Computed values

interstitial O near the interface of monoclinic HfO2(001) on amorphous SiO2, 0.3 Å into the monoclinic HfO2 from interface 2, bonded to 2 Si at charge +2, bonded to 2 Si at charge -2 by DFT (r2SCAN) (remark: one site in one model; the defect moves or rebonds away from this site; its depth differs with its charge; the same calculation in HSE06 missed its lab check) → Et − EV (+2/+1, m-HfO2) 0.24 eV, Et − EV (+1/0, m-HfO2) 0.70 eV